MgHgS2 in R3m | DFT (PBEsol) (remark: doubtful) | mean electronic dielectric constant ε∞ 6.918 | in-plane (⊥ c) lattice thermal conductivity at 300 K 4.495 W/(m K) | long-wavelength index of refraction (isotropic average) 2.630
RbKCaSnO4 in P2/m | r2SCAN meta-GGA | mean electronic dielectric constant ε∞ 3.410 | long-wavelength index of refraction (isotropic average) 1.847
KRbNa2Cd2Te4 in C222 | r2SCAN+D3(BJ) | mean electronic dielectric constant ε∞ 5.498 | long-wavelength index of refraction (isotropic average) 2.345
MgZn5Te6 in P3m1 | r2SCAN+D3(BJ) | mean electronic dielectric constant ε∞ 7.166 | long-wavelength index of refraction (isotropic average) 2.677
CdZnAl4O8 in R3m | DFT (PBEsol) | mean electronic dielectric constant ε∞ 3.713 | long-wavelength index of refraction (isotropic average) 1.927 | birefringence (ne − no) 0.045
HfTiN2O in I4mm, -1.6% biaxial strain parallel to (110) | DFT (PBEsol) (remark: doubtful) | mean electronic dielectric constant ε∞ 7.694 | long-wavelength index of refraction (isotropic average) 2.774
Na2TlSbSe4 in I-42m | DFT (PBEsol) | mean electronic dielectric constant ε∞ 6.759 | long-wavelength index of refraction (isotropic average) 2.600
Na2Sb2STe2Se in P1 | r2SCAN meta-GGA (remark: doubtful) | mean electronic dielectric constant ε∞ 9.993 | long-wavelength index of refraction (isotropic average) 3.161
BiTaS4 in I41/a | r2SCAN+D3(BJ)-ATM (remark: doubtful) | mean electronic dielectric constant ε∞ 12.18 | long-wavelength index of refraction (isotropic average) 3.490
hexagonal perovskite barium nickel trioxide, -1.5% biaxial strain parallel to (10-10) | DFT (PBEsol) (remark: doubtful) | mean electronic dielectric constant ε∞ 6.361 | long-wavelength index of refraction (isotropic average) 2.522
fergusonite lanthanum orthoniobate in C2/c, +2% biaxial strain parallel to (010) | r2SCAN+D3(BJ)-ATM | mean electronic dielectric constant ε∞ 4.371 | long-wavelength index of refraction (isotropic average) 2.091 [lab value: unstrained LaNbO4 (C2/c): refractive index = 2.105 (at 589 nm, middle principal value)]
ZnCdSe2 in Cm, under 1 GPa pressure | DFT (PBEsol) (remark: doubtful) | mean electronic dielectric constant ε∞ 7.756 | long-wavelength index of refraction (isotropic average) 2.785